Simulation summary

According to DFT-r2SCAN, a neutral Sc-on-Mg antisite in B2 MgSc (space group Pm-3m) (32-atom cell) has a density of states within about 0.4 eV of the Fermi energy of 1.106 states/eV per atom. At the TPSS level, S substituting for Sb in InAlNSb (space group R3m) (1 in 7) shows a density of states within about 0.4 eV of the Fermi energy of 0.196 states/eV per atom. At the RPBE level, RhCd₂ (space group No. 123) (under -0.8% of biaxial strain in the (001) plane) shows a density of states within about 0.4 eV of the Fermi energy of 0.374 states/eV per atom. According to DFT-r2SCAN, Mo substituting for Nb in A15 Nb3Ge (space group Pm-3n) (1 in 24) (remark: doubtful) has a density of states within about 0.4 eV of the Fermi energy of 0.913 states/eV per atom. At the DFT-PBEsol level, Ca₂CdGe (space group No. 69) shows a density of states within about 0.4 eV of the Fermi energy of 0.403 states/eV per atom. At the DFT-PBEsol level, an O dopant on a N site (next to 3 Hf and 3 Nb) in Hf₃ZrNb₄N₈ (space group No. 187) (1 in 16) shows a density of states within about 0.4 eV of the Fermi energy of 0.351 states/eV per atom. According to DFT-PBE, a neutral missing Ta atom in a sheet of tantalum(IV) selenide (TaSe₂) (36-atom cell) has a density of states within about 0.4 eV of the Fermi energy of 0.434 states/eV per atom. At the DFT-PBE level, a neutral missing Ca atom in CaCo₂As₂ (space group No. 139) (25-atom cell) shows a density of states within about 0.4 eV of the Fermi energy of 0.666 states/eV per atom, a spin polarization near the Fermi level of 11.20 %, a net spin magnetic moment per cell of 6.007 μB and a highest spin magnetic moment among all atomic sites of 0.601 μB.